DFT results

methyl-functionalized amorphous SiO2 (model of SiOCH) with 2.8 Si-CH3/nm² and 1.4 OH/nm², reaction OH* + PhSH → SPh* + H2O (PhSH = benzenethiol), A = 1.45 nm², P = 10 Pa by transition-state theory on ωB97M-V//r2SCAN+rVV10 (remark: r2SCAN+rVV10 missed its lab check on sticking probabilities; one patch of a glass that a learned potential made; the slab may have a lower form) -> log10(r_net / s⁻¹) per site at 150 °C, competing reactions neglected -14.6, log10(r_net / s⁻¹) per site at 250 °C, competing reactions neglected -12.0, log10(r_net / s⁻¹) per site at 350 °C, competing reactions neglected -10.3, log10(r_net / s⁻¹) per site at 450 °C, competing reactions neglected -9.0
amorphous HfO2 with 6.7×10¹⁴ OH/cm², reaction [C6H6N]* + HfCl4 → Cl* + [C6H6N]HfCl3 at a full inhibitor layer of aniline (bound by aniline + OH* → C6H6N* + H2O; 4.2 per nm²), A = 1.19 nm², P = 10 Pa by transition-state theory on r2SCAN+rVV10 (remark: not checked against measurements; from a constrained structure, not a true saddle; one patch of a glass that a learned potential made; with estimated vibrations) -> log10(r_net / s⁻¹) per site at 150 °C, competing reactions neglected -8.8, log10(r_net / s⁻¹) per site at 250 °C, competing reactions neglected -7.5, log10(r_net / s⁻¹) per site at 350 °C, competing reactions neglected -6.6
β-Si3N4(0001) with surface group densities of 6.0 nm⁻² (OH) and 6.0 nm⁻² (NH), reaction O-H* + Ru(tmm)(CO)3 → O-Ru(CO)3(tmm·H)* (Ru(tmm)(CO)3 = tricarbonyl(trimethylenemethane)ruthenium) at a full inhibitor layer of bis(dimethylamino)dimethylsilane (bound by SiMe2(NMe2)2 + H* → SiC4H12N* + C2H7N; 2.0 per nm²), less one molecule per cell,, A = 1.50 nm², P = 10 Pa by transition-state theory on optB88-vdW//r2SCAN+rVV10 (remark: not checked against measurements; the product can fall back, so it assumes a further step that takes 1 s; the slab has a lower form; with estimated vibrations) -> log10(r_net / s⁻¹) per site at 150 °C, competing reactions neglected -7.2, log10(r_net / s⁻¹) per site at 250 °C, competing reactions neglected -8.4, log10(r_net / s⁻¹) per site at 350 °C, competing reactions neglected -9.3
amorphous Al2O3 with 7.2 OH per nm², reaction O-H* + Hf(NEtMe)4 → O-Hf(NEtMe)3* + HNEtMe (Hf(NEtMe)4 = tetrakis(ethylmethylamido)hafnium), 2.22 nm² cell, gas at 10 Pa by transition-state theory on HSE06-D3(BJ)//r2SCAN+rVV10 (remark: r2SCAN+rVV10 missed its lab check on sticking probabilities; an upper limit; includes a surface proton's move; no saddle was found; one patch of a glass that a learned potential made; the slab has a lower form; with estimated vibrations) -> log10(r_net / s⁻¹) per site at 150 °C, competing reactions neglected 4.1, log10(r_net / s⁻¹) per site at 250 °C, competing reactions neglected 4.1, log10(r_net / s⁻¹) per site at 350 °C, competing reactions neglected 4.0, log10(r_net / s⁻¹) per site at 450 °C, competing reactions neglected 4.0
clean W(110) surface, reaction [C4H10O3P]H* + Hf(NMe2)4 → [C4H10O3P]Hf(NMe2)3* + HNMe2 (Hf(NMe2)4 = tetrakis(dimethylamido)hafnium) at a full inhibitor layer of butylphosphonic acid (bound by BuPO3H2 → PC4H10O3* + ½ H2; 5.4 per nm²), less one molecule per cell,, A = 1.48 nm², P = 10 Pa by transition-state theory on r2SCAN+rVV10 (remark: not checked against measurements; a chelated product may be lower; a product has no bond to the surface, and might desorb; other bonds change too; the reference layer relaxed to a lower form; with estimated vibrations) -> log10(r_net / s⁻¹) per site at 150 °C, competing reactions neglected -15.0, log10(r_net / s⁻¹) per site at 250 °C, competing reactions neglected -13.5, log10(r_net / s⁻¹) per site at 350 °C, competing reactions neglected -12.4
clean Mo(110) surface, reaction Mo(MeCp)(CO)2(NO) → O* + C8H7MoNO2* (Mo(MeCp)(CO)2(NO) = dicarbonyl(methylcyclopentadienyl)(nitrosyl)molybdenum) at a full inhibitor layer of bis(dimethylamino)dimethylsilane (bound by SiMe2(NMe2)2 → SiC6H17N2* + ½ H2; 2.0 per nm²), A = 1.54 nm², P = 10 Pa by transition-state theory on rev-vdW-DF2//r2SCAN+rVV10 (remark: not checked against measurements; a spectator ligand has slipped on or left its metal; from a constrained structure, not a true saddle; the inhibitors move aside, over an unknown barrier; the top may be a constrained point on the way into the layer; with estimated vibrations) -> log10(r_net / s⁻¹) per site at 150 °C, competing reactions neglected -0.5, log10(r_net / s⁻¹) per site at 250 °C, competing reactions neglected -0.8, log10(r_net / s⁻¹) per site at 350 °C, competing reactions neglected -1.0
clean TiN(100) surface, reaction MoCl5 → MoCl4* + Cl* at a full inhibitor layer of benzotriazole (bound by benzotriazole → C6H4N3* + ½ H2; 5.0 per nm²), less one molecule per cell,, A = 1.78 nm², P = 10 Pa by transition-state theory on r2SCAN+rVV10 (remark: not checked against measurements; from a constrained structure, not a true saddle; its electronic state is in doubt; the adsorbed precursor is ionized, so this holds only at about one per cell; the product can fall back, so it assumes a further step that takes 1 s; the rate leaves out the wait in a deeper state, so may be far too fast; the top may be a constrained point on the way into the layer; with estimated vibrations) -> log10(r_net / s⁻¹) per site at 250 °C, competing reactions neglected -3.8, log10(r_net / s⁻¹) per site at 400 °C, competing reactions neglected -3.3, log10(r_net / s⁻¹) per site at 550 °C, competing reactions neglected -4.9
clean Ru(0001) surface, reaction [C4H9S]* + MoCl5 → Cl* + [C4H9S]MoCl4 at a full inhibitor layer of butanethiol (bound by BuSH → C4H9S* + ½ H2; 5.7 per nm²), A = 1.57 nm², P = 10 Pa by transition-state theory on r2SCAN+rVV10 (remark: not checked against measurements; each molecule is taken to wait as the bound ion; from a constrained structure, not a true saddle; the adsorbed precursor is ionized, so this holds only at about one per cell; the separated products may be too high; the top may be a constrained point on the way into the layer; with estimated vibrations) -> log10(r_net / s⁻¹) per site at 250 °C, competing reactions neglected -8.7, log10(r_net / s⁻¹) per site at 400 °C, competing reactions neglected -5.8, log10(r_net / s⁻¹) per site at 550 °C, competing reactions neglected -4.9
clean Cu(111) surface, reaction HfCp(NMe2)3 → Hf(C5H5)(NMe2)2* + NMe2* (HfCp(NMe2)3 = (cyclopentadienyl)tris(dimethylamido)hafnium) at a full inhibitor layer of pyridine (bound by pyridine → C5H4N* + ½ H2; 4.7 per nm²), A = 1.48 nm², P = 10 Pa by transition-state theory on optB88-vdW//r2SCAN+rVV10 (remark: not checked against measurements; a surface atom is drawn up, over an unknown barrier; from a constrained structure, not a true saddle; the final products' energy is unknown; with estimated vibrations) -> log10(r_net / s⁻¹) per site at 150 °C, competing reactions neglected -36.3, log10(r_net / s⁻¹) per site at 250 °C, competing reactions neglected -30.4, log10(r_net / s⁻¹) per site at 350 °C, competing reactions neglected -26.4
amorphous TiO2 with 4.1×10¹⁴ OH/cm², reaction Ru(tmm)(CO)3 → Ru(tmm)(CO)2* + CO (Ru(tmm)(CO)3 = tricarbonyl(trimethylenemethane)ruthenium) at a full inhibitor layer of (dimethylamino)trimethylsilane (bound by SiMe3(NMe2) + H* → SiC3H9* + C2H7N; 3.4 per nm²), less one molecule per cell,, A = 1.46 nm², P = 10 Pa by transition-state theory on r2SCAN+rVV10 (remark: not checked against measurements; one patch of a glass that a learned potential made; with estimated vibrations) -> log10(r_net / s⁻¹) per site at 150 °C, competing reactions neglected -14.6, log10(r_net / s⁻¹) per site at 250 °C, competing reactions neglected -12.0, log10(r_net / s⁻¹) per site at 350 °C, competing reactions neglected -10.2
Si0.5Ge0.5(100)(2×1) at 1 ML Cl coverage (one Cl on each dimer atom), reaction Cl* + SiHCl3 → H* + SiCl4, A = 1.22 nm², P = 10 Pa by transition-state theory on rev-vdW-DF2//r2SCAN+rVV10 (remark: this method missed its lab check on sticking probabilities; one random arrangement of the alloy) -> log10(r_net / s⁻¹) per site at 150 °C, competing reactions neglected -17.6, log10(r_net / s⁻¹) per site at 250 °C, competing reactions neglected -14.3, log10(r_net / s⁻¹) per site at 350 °C, competing reactions neglected -12.0, log10(r_net / s⁻¹) per site at 450 °C, competing reactions neglected -10.4